Crystal  Case  Theory  Remark  Isotropic hyperfine parameter a(⁶⁹Ga) [MHz]  Axial hyperfine coupling constant b of ⁶⁹Ga (with A∥ = a + 2b) [MHz]
gallium nitride  (V_{Ga}–In_{Ga}) defect complex, charge 0, spin 3/2, about Cs symmetry, nucleus: Ga with 4 N at 1.92 to 1.95 Å, 3.88 Å from the atom with the most spin, mean of 2 alike  DD-PBE0 on HSE06 geometries  the isotropic part lacks core polarization  -31.9  -0.36